DFT results

crystal; symmetry; system; method; remark; result
ordered GaScSe1.5Te1.5; P2/m, #10; -; DFT (LDA); -; density of states within about 0.2 eV of the Fermi level 0.240 states/eV per atom
Ni5LiP; P4/mmm, #123; +4.5% axial strain in the [110] direction; LDA+SOC; -; "density of states within about 0.2 eV of the Fermi level 1.170 states/eV per atom; largest spin moment on one atom 0.003 μB"
MnNi2Al3; P4/mmm; -; DFT-HSE06; not the ground state; "density of states within about 0.2 eV of the Fermi level 0.267 states/eV per atom; spin polarisation near the Fermi level -15.84 %; largest spin moment on one atom 3.843 μB"
Co3Ni2Cu2; C2/m, #12; -; DFT-PBEsol; -; "density of states within about 0.2 eV of the Fermi level 1.022 states/eV per atom; spin polarisation near the Fermi level -67.38 %; largest spin moment on one atom 1.637 μB"
ordered ZrSi1.5Ge1.5C; R3m, #160; -; MS2; -; density of states within about 0.2 eV of the Fermi level 0.533 states/eV per atom
RuNi3Al4; P4/mmm, #123; -; BLYP; -; density of states within about 0.2 eV of the Fermi level 0.456 states/eV per atom
MnCo2Zn3; Cmmm; +1% biaxial strain in the (001) plane, other dimensions held; DFT-r2SCAN; -; "density of states within about 0.2 eV of the Fermi level 0.491 states/eV per atom; spin polarisation near the Fermi level -48.42 %; largest spin moment on one atom 3.493 μB"
MoPd8; I4/mmm; +1.5% biaxial strain in the (001) plane; r2SCAN-L; doubtful: the average over energy may be far from the value at the Fermi level itself, and can even change the other way; density of states within about 0.2 eV of the Fermi level 0.874 states/eV per atom
PbZn4Te5; I4/mmm, #139; -; SCAN; -; density of states within about 0.2 eV of the Fermi level 0.363 states/eV per atom
NbAu3; Pmmn, #59; -; optB88-vdW; -; density of states within about 0.2 eV of the Fermi level 0.405 states/eV per atom
Y5Cu4Ga; P4/mmm, #123; -; DFT-r2SCAN; -; density of states within about 0.2 eV of the Fermi level 0.573 states/eV per atom
Ru3Ga; Fm-3m, #225; in the unit cell of Co3Ga; LAK; -; "density of states within about 0.2 eV of the Fermi level 0.978 states/eV per atom; mean Fermi velocity 2.412 10⁵ m/s"